DFT results

We ran r²SCAN on In5CuSc6 (Cmmm, No. 65) and found that its net moment is 0.00 μB per atom.
When ZrCs2Sb2 (Ibam, No. 72) is calculated with r²SCAN+rVV10, the quadrupole coupling size (Zr) is 31.9 MHz, the highest NQR line (Zr) is 9.56 MHz, the field gradient Vzz (Sb) is 14.8 ×10²¹ V/m², the field gradient's asymmetry (Sb) is 0.25, the quadrupole coupling size (Sb) is 194 MHz and the highest NQR line (Sb) is 57.6 MHz.
When V3WP6O24 (P1, No. 1) is calculated with r²SCAN+U, the electron density of states mass is 12 m_e, the effective density of conduction states at 300 K is 1e+21 per cm³, the distance to the next conduction band of its spin is 0.01 eV, the distance to the conduction bottom of the other spin is 0.73 eV, the hole mass is 31 m_e and the hole density of states mass is 12 m_e.
We ran r²SCAN on NbSnYb2O6 (C2/m, No. 12) and found that its mean Bader charge (Yb) is 1.92 e, its mean Bader charge (Sn) is 1.39 e, its mean Bader charge (Nb) is 2.83 e and its mean Bader charge (O) is -1.34 e.
We ran r²SCAN on Ga3Pt3Mg (R-3, No. 148) and found that its interband ε2 (3 eV) is 15 and its interband ε2 (5 eV) is 7.3.
We ran r²SCAN on InAu5Ba12 (Immm, No. 71) and found that its net moment is 0.00 μB per atom.
We ran r²SCAN+rVV10 shifted to the HSE06 gap on ordered Hg0.2Cd0.8Te (R3m, No. 160) and found that its calculated onset above band gap is 0.05 eV, its onset of direct absorption at 10 per μm is 2.38 eV, its direct absorption at 589 nm is 6.0 per μm and its efficiency of an ideal solar cell 0.5 μm thick by direct absorption is 30.2 %.
When PuAcLiO6 (P312, No. 149) is calculated with r²SCAN, the hole mass (in the ab plane) is 4.6 m_e and the hole mass (along c) is 1.2 m_e.
We ran r²SCAN on Ca3CoGa3Ge2 (P-62m) and found that its plasma frequency is 2.83 eV, its rms Fermi velocity is 4.35 ×10⁵ m/s, its resistivity times mean free path is 30.7 ×10⁻¹⁶ Ω m², its lowest plasma frequency is 2.27 eV, its highest plasma frequency is 3.07 eV and its resistivity times mean free path along best axis is 27.3 ×10⁻¹⁶ Ω m².
We ran r²SCAN+rVV10 on C10H20I2N2O2Si2 (P21/c, No. 14) and found that its field gradient Vzz (O) is 12.0 ×10²¹ V/m², its field gradient's asymmetry (O) is 0.43, its quadrupole coupling size (O) is 7.45 MHz, its highest NQR line (O) is 2.16 MHz, its field gradient Vzz (I) is 19.0 ×10²¹ V/m² and its field gradient's asymmetry (I) is 0.28.
When NiYSrO4 (I4mm, No. 107) is calculated with r²SCAN+U, the shear modulus is 86.4 GPa, the Young's modulus is 218 GPa, the Poisson ratio is 0.26, the density is 5.85 g/cm³, the hydrostatic bulk modulus is 153 GPa and the universal anisotropy index is 0.18.
We ran r²SCAN shifted to the HSE06 gap on KNaAl2O9As2 (Pnma, No. 62) and found that its refractive index at long wavelengths is 1.64, its electronic permittivity is 2.68, its refractive index at 589 nm is 1.65, its birefringence at long wavelengths is 0.013, its birefringence at 589 nm is 0.014 and its Abbe number is 60.
We ran r²SCAN on Sn3Pt4Ba2As (P-4m2, No. 115) and found that its mean Bader charge (Ba) is 1.32 e, its mean Bader charge (Pt) is -1.04 e, its mean Bader charge (Sn) is 0.56 e and its mean Bader charge (As) is -0.15 e.
We ran r²SCAN+rVV10 on C10H6N2O4S2 (P21/c, No. 14) and found that its field gradient Vzz (N) is -7.85 ×10²¹ V/m², its field gradient's asymmetry (N) is 0.11, its quadrupole coupling size (N) is 3.88 MHz, its highest NQR line (N) is 3.02 MHz, its field gradient Vzz (S) is -22.3 ×10²¹ V/m² and its field gradient's asymmetry (S) is 0.80.
We ran r²SCAN on ordered TiGe1.5Si0.5 (C2221, No. 20) and found that its bulk modulus is 128 GPa.
When MnNaK2F6 (I4/mmm, No. 139) is calculated with r²SCAN+U, the energy above hull is 0.0 meV/atom and the density is 3.15 g/cm³.